crystal & case & theory & remark & free energy difference at 25 °C between the two points that fix the ωB97M-V barrier (upper minus lower) [kJ/mol] \\
\hline
HBr-induced splitting of Ga(OH)2(H2O)-NH2 (GaN model cluster) at its Ga–N bond under aqueous conditions & 3 additional explicit water molecules, 1 M preassociated etchant, incoming ligand binds to the metal first & B3LYP-D4/C-PCM & this method missed its lab check; the metal has fewer neighbors than in many solids, so may react far more easily than its film; the metal may hold too few waters; ωB97M-V's barriers on metals are below measured ones & 46.7 \\